DFT results

DFT (r2SCAN) predicts that Al2GeO6Zn (space group No. 146) (lattice fixed to that of ZnAl2SnO6) has a lowest zone-center optical phonon frequency (negative if imaginary) of 107.3 cm⁻¹, an average high-frequency dielectric constant of 3.663, a long-wavelength index of refraction (isotropic average) of 1.914 and an optical birefringence (extraordinary minus ordinary) of -0.042.

WC predicts that half-Heusler PtSbSc (-1% isotropic strain within the (110) plane) has a calculated minimum direct band gap of 0.723 eV.

OFR2 predicts that Cd5MgTe6 (space group No. 146) has a mean atomic volume of 34.1 Å3/atom.

SCAN gives AsBiLi2O6 (space group No. 5) (remark: doubtful: it includes the strain energy of another functional's geometry) a formation energy from the elements of -1.51 eV per atom.

mTASK gives CSi (space group No. 44) (+0.8% isotropic strain within the (100) plane) a calculated bandgap of 1.02 eV. Measurements on unstrained CSi (2H, P63mc) find a band gap of 3.33 eV (indirect).

DFT (r2SCAN) gives NaRuF6 (space group R-3) (-0.5% biaxial strain in the (0001) plane) a lowest zone-center optical phonon frequency (negative if imaginary) of 83.79 cm⁻¹.

DFT (PBEsol) gives Ni3S (space group No. 63) (+4.5% (001) biaxial strain, out-of-plane dimension fixed) a density of states within about 0.2 eV of the Fermi energy of 1.239 states/eV per atom, a strain energy per atom of 62.39 meV per atom and a mean in-plane normal stress in the tension-positive convention of 17.30 GPa.

hybrid DFT (HSE06) gives Sr2CdO3 (space group P-3m1) a calculated bandgap of 3.64 eV.

hybrid DFT (HSE06) gives Ca2InMoN (space group No. 123) a magnetic moment of 0.43 μ_B/atom.

MACE-MPA-0 (machine-learned potential) gives CdZn4SeTe4 (space group Imm2) a G_VRH of 19.51 GPa, a Hill Young's modulus EH of 51.11 GPa, a Voigt-Reuss-Hill Poisson ratio ν_VRH of 0.310, a longitudinal acoustic velocity (polycrystalline average) of 3.630 km/s, a vt (polycrystal) of 1.905 km/s and a Debye temperature ΘD from the average sound velocity of 204.7 K.

DFT (LDA) predicts that InIrMgZr (space group No. 216) has a formation energy from the elements of -0.53 eV per atom.

DFT (r2SCAN) gives BaNi2As2 (space group P-3m1) a formation energy from the elements of -0.62 eV per atom.

AM05 predicts that Zr3NiAuCuAl3 (space group P-6) (remark: doubtful: it includes the strain energy of another functional's geometry) has a formation energy from the elements of -0.60 eV per atom.

DFT (r2SCAN) gives Cd2PbSeTe2 (space group No. 8) (uniaxial strain ε = -1.5% along [010]) a lowest zone-center optical phonon frequency (negative if imaginary) of 21.76 cm⁻¹, an average high-frequency dielectric constant of 7.478 and a long-wavelength index of refraction (isotropic average) of 2.735.

GW (G₀W₀@r2SCAN) gives Al2GaInP4 (space group No. 111) a calculated bandgap of 2.25 eV.

DFT (r2SCAN) gives H6In2Ra (space group No. 160) a lowest zone-center optical phonon frequency (negative if imaginary) of -366.8 cm⁻¹, an average high-frequency dielectric constant of 3.661, a long-wavelength index of refraction (isotropic average) of 1.913 and an optical birefringence (extraordinary minus ordinary) of -0.067.

MACE-MPA-0 (machine-learned potential) predicts that BaO6OsRu (space group No. 149) has a G_VRH of 28.69 GPa, a Hill Young's modulus EH of 77.68 GPa, an elastic stiffness c11 of 167.2 GPa, an elastic stiffness c12 of 99.19 GPa, an elastic stiffness c13 of 51.32 GPa and an elastic stiffness c33 of 104.0 GPa.

DFT (r2SCAN) predicts that F6PtZn (space group No. 148) (lattice fixed to that of PtHgF6) (remark: doubtful: two programs disagree under PBEsol) has an optical birefringence (extraordinary minus ordinary) of 0.063.

r2SCAN+SOC gives Be2CdSe5Zn2 (space group No. 160) (remark: doubtful: it includes the strain energy of another functional's geometry) a formation energy from the elements of -0.79 eV per atom.

PET-OMAD-S (machine-learned potential) gives HgMgTe3Zn (space group No. 8) (remark: without LO-TO splitting) a highest optical phonon frequency at Γ of 251 cm⁻¹.

MACE-MPA-0 (machine-learned potential) predicts that HfTaPt4 (space group Cmmm) (remark: doubtful: the cell and its end members may not have kept one structure) has an enthalpy of mixing ΔH_mix from the I4/mmm end members HfPt2 and TaPt2 of -7.215 meV per atom.

DFT (PBEsol) gives As2S3Se3Sn3 (space group No. 1) an average Se nearest-neighbor distance of 2.458 Å.

rVV10 predicts that C2N2S2Zn (space group No. 14) has a formation energy from the elements of 0.03 eV per atom.

MS0 gives Cu3Ni2Sr (space group No. 191) (remark: doubtful) a density of states within about 0.2 eV of the Fermi energy of 0.586 states/eV per atom.